Computed values

SnSi3O8 (space group C2/m), -0.5% biaxial strain in the (100) plane
functional: GLLB-SC
hole mass (harmonic mean over directions): 1.397 m_e